r2SCAN gives PdPtSi (space group F-43m, No. 216) (remark: without LO-TO splitting) a highest Γ-point phonon frequency of 325 cm-1.
PBEsol predicts that Zr4RuCu (space group Cmmm, No. 65) (-1% equibiaxial strain in (100)) has a near-Fermi-level density of states (DOS, window half-width ≈ 0.2 eV) of 0.625 states/eV per atom, a strain energy of 2.311 meV per atom and a mean biaxial stress (tension positive) of -2.017 GPa.
HSE06 gives ordered NaAlS0.5Te0.5Se (space group C2, No. 5) (remark: doubtful: it includes the strain energy of another functional's geometry) a heat of formation of -1.13 eV per atom.
PBEsol predicts that LiCa2SbO (space group P4/mmm, No. 123) has a heat of formation of -1.77 eV per atom.
HISS predicts that Ga5N2AsSb2 (space group R3m, No. 160) has a near-Fermi-level density of states (DOS, window half-width ≈ 0.2 eV) of 0.102 states/eV per atom.
PBEsol gives ordered Ba0.5Ca0.5AuAs0.75P0.25 (space group Cm, No. 8) a vt (polycrystal) of 2.084 km/s and a Debye temperature from elastic constants of 240.8 K.
MGGAC predicts that Li2ScYSe4 (space group P2/m, No. 10) has a hole effective mass (harmonic mean over directions) of 0.691 m_e.
r2SCAN-L predicts that Zr4Al (space group I4/m, No. 87) has a near-Fermi-level density of states (DOS, window half-width ≈ 0.4 eV) of 1.156 states/eV per atom.
PBEsol gives CaIn2P2 (space group R-3m, No. 166) a calculated smallest valence-to-conduction band gap at the same k-point of 0.530 eV.
r2SCAN predicts that MnCoNiCd (space group F-43m, No. 216) (remark: without LO-TO splitting) has a highest Γ-point phonon frequency of 235 cm-1.
HISS predicts that In2GeTe (space group I-42d, No. 122) (-0.8% equibiaxial strain in (001)) has a V/N of 31.8 Å^3/atom.
r2SCAN gives YScC (space group P2/m, No. 10) (uniaxial strain ε = +0.8% along [010]) a near-Fermi-level density of states (DOS, window half-width ≈ 0.2 eV) of 0.768 states/eV per atom, a strain energy of 0.609 meV per atom and a stress along the uniaxial loading direction (positive for tension) of 1.170 GPa.
r2SCAN predicts that Ag2Sn3 (space group P-3m1, No. 164) has a mass per unit volume of 7.762 g/cm3, an average nearest-neighbour interatomic distance of 2.883 Å, a cell parameter a of 4.572 Å, a unit-cell edge length c of 6.757 Å and a mean radius of the first coordination shell around the tin site of 3.194 Å.
HSE06 predicts that LaIrZn (space group P-6m2, No. 187) has a lowest zone-centre optic mode frequency (negative when imaginary) of 61.72 cm-1.
HSE06 predicts that ScZrF6 (space group Fm-3m) has a heat of formation of -3.80 eV per atom.
PBEsol gives NaAg4Cl5 (space group I4/mmm, No. 139) a lowest zone-centre optic mode frequency (negative when imaginary) of 20.70 cm-1, an average high-frequency dielectric constant of 4.840, a directionally averaged long-wavelength refractive index of 2.200 and a refractive index difference ne − no of -0.029.